Task: estimate the an optimally tuned hybrid with spin-orbit coupling result for HgS3Zn2 in Cmc2_1, #36.
Answer: calculated energy band gap 2.53 eV

Q: What does HSE06 give for AlF2NaO3Te in P2_1/c, #14?
A: The calculated energy band gap is 5.05 eV.